Computed values

## Ca2NiSi3 in Fmmm, (012) surface, no spin
r²SCAN results
work function: 3.8 eV

## orthorhombic manganese carbide (Mn2C) in Pnnm, (110) face
r²SCAN results
work function: 3.9 eV

## trigonal manganese telluride (Mn2Te3) in P-31c, (0001) face
r²SCAN results
work function: 4.5 eV

## orthorhombic scandium tantalum boride (ScTaB4) in Immm, (112) face
r²SCAN results
work function: 4.2 eV

## L10 NiPt, (101) face
r²SCAN results
work function: 5.0 eV

## orthorhombic Cr4CH2 in Pbam, (111) face
r²SCAN results
work function: 4.5 eV

## C15 YNi2, (311) face, spin polarisation off
r²SCAN results
work function: 3.4 eV

## hexagonal iron silicide (Fe5Si3) in P63/mcm, (11-22) face
r²SCAN results
work function: 4.6 eV

## hexagonal Mn-Ir compound MnIr3 in P63/mmc, (11-20) face
r²SCAN results
work function: 4.8 eV

## monoclinic vanadium cobalt nickel silicide (V3CoNi2Si3) in P21/c, (011) face
r²SCAN results
work function: 4.3 eV

## monoclinic vanadium palladium sulfide (VPd3S) in Cc, (010) face
r²SCAN results
work function: 5.0 eV

## tetragonal iron ruthenium germanide (Fe2RuGe7) in I4/mmm, (101) face
r²SCAN results
work function: 4.4 eV

## orthorhombic ZrMo3B2C2 in Amm2, (110) face
r²SCAN results
work function: 4.1 eV

## LuCo4Ge2 in P42/mnm, (201) surface
r²SCAN results
work function: 4.3 eV

## tetragonal lutetium iron phosphide (LuFe4P2) in P42/mnm, (201) face
r²SCAN results
work function: 4.0 eV

## rhombohedral titanium carbide (Ti6C) in R-3, (2-1-13) face
r²SCAN results
work function: 4.0 eV

## monoclinic Ca-Mg-Al compound Ca6Mg3Al in P21/m, (010) face
r²SCAN results
work function: 3.2 eV

## tetragonal iron thorium nitride (FeThN2) in P4/mmm, (101) face
r²SCAN results
work function: 3.5 eV

## rhombohedral Nb-Al-Sn compound Nb15Al3Sn2 in R32, (10-14) face
r²SCAN results
work function: 3.9 eV

## tetragonal strontium niobium oxide (Sr3Nb5O15) in P4/mbm, (001) face
r²SCAN results
work function: 2.5 eV

## TaNiB in Pmmn, (151) surface, no spin
r²SCAN results
work function: 4.6 eV

## triclinic cobalt palladium silicide (CoPd5Si2) in P-1, (01-1) face
r²SCAN results
work function: 4.6 eV

## rhombohedral cobalt silicide (Co3Si5) in R-3m, (10-11) face, spin polarisation off
r²SCAN results
work function: 5.0 eV

## Zr4IrSi4 in C2/m, (20-1) surface
r²SCAN results
work function: 4.0 eV